Within rVV10, IIn2N (P-6m2) is found to have a volume of 29 Å³/atom. Within PET-MAD-S 1.6 (machine-learned potential), CaCl4Mg (P4/mmm) is found to have a volume of 23 Å³/atom. Within vdW-DF-cx, KNaAl2Te4 (I422) (+3% uniaxial strain along [001]) is found to have a volume of 31 Å³/atom. Mg2SnSe3 (P-3m1) was studied in DFT (LDA), where its volume equals 22 Å³/atom.